Within PET-OMAD-S (machine-learned potential), Zn₅SeTe₄ (I-4) is found to have a heat of formation of -0.45 eV/atom.
Within r2SCAN, SnPb3SSe3 (Pmm2) is found to have a heat of formation of -0.61 eV/atom.
Within rVV10, Rh₄S₃OCl₄ (P3m1) is found to have a heat of formation of -0.69 eV/atom.
Within optB86b-vdW, Rb₂PtTe₂ (Immm) (remark: doubtful: it includes the strain energy of another functional's geometry) is found to have a heat of formation of -0.82 eV/atom.
Within PET-OMAD-S (machine-learned potential), Sc₂AgGa (P4/mmm) is found to have a heat of formation of -0.49 eV/atom.
Within HSE06, Sc₄P₃Se (Pm-3m) (remark: doubtful: it includes the strain energy of another functional's geometry) is found to have a heat of formation of -1.76 eV/atom.
Na₂SrSnS₄ (I-42m) was studied in PBEsol+D3, where its heat of formation equals -1.35 eV/atom.
Within AM05, BaLaGa₂Ge₂ (P-3m1) (remark: doubtful: it includes the strain energy of another functional's geometry) is found to have a heat of formation of -0.65 eV/atom.
Within BEEF-vdW, MoNi₆In (P4/mmm) is found to have a heat of formation of -0.07 eV/atom.
TaWNb₂P₄ (Fmm2) was studied in MS0, where its heat of formation equals -0.77 eV/atom.
Within HSE06, NbV₂CN₂ (Amm2) (remark: doubtful: it includes the strain energy of another functional's geometry) is found to have a heat of formation of -0.87 eV/atom.
Al₅PSb₄ (R3m) was studied in optB86b-vdW (remark: doubtful: it includes the strain energy of another functional's geometry), where its heat of formation equals -0.21 eV/atom.